1. subsurface interstitial P under the Ru(10-10) surface, 1.4 P atoms/nm², most stable site 2.15 to 4.3 Å deep: rev-vdW-DF2 (remark: metastable, as a structure with a displaced host atom lies over 1 eV lower) wavenumber ν̃ of the lowest of three localised phosphorus vibrations in a static lattice 380 1/cm, middle of the three vibrational frequencies of P (host atoms fixed) 475 1/cm, highest of the three vibrational frequencies of P (host atoms fixed) 532 1/cm
2. TiSi₂(131) (C54 structure) with mixed Si/Ti termination and subsurface interstitial P, with a < b < c, P at 1.4 atoms/nm², most stable configuration 2.15–4.3 Å beneath the surface: rev-vdW-DF2 (remark: metastable, as a structure with a displaced host atom lies over 1 eV lower) wavenumber ν̃ of the lowest of three localised phosphorus vibrations in a static lattice 222 1/cm, middle of the three vibrational frequencies of P (host atoms fixed) 263 1/cm, highest of the three vibrational frequencies of P (host atoms fixed) 482 1/cm